Simulation summary

Compound  Case  Functional  Remark  Zinc-67 quadrupolar coupling C_Q [MHz]
amorphous phase of InGaZnO4 (270 K/ps quench)  Zn atom (bonded to 4 O at 1.90 to 2.04 Å), melt-quench model no. 6, without defects  r²SCAN with semicore states  such values missed their lab check; a learned potential made the glass  18.0